Simulation summary

Zr2Co2Cu [C2/c, No. 15]
functional: HISS
computed bandgap: 0.0 eV